DFT results

Formula & Symmetry & Case & Theory & Average of the two in-plane principal stresses (tension taken as positive) [GPa] \\
\hline
ordered Ge$_{0.5}$Si$_{2.5}$N$_4$ & I$\bar{4}$ & +3% biaxial strain in (001), no Poisson relaxation & DFT-PBE & 14.58 \\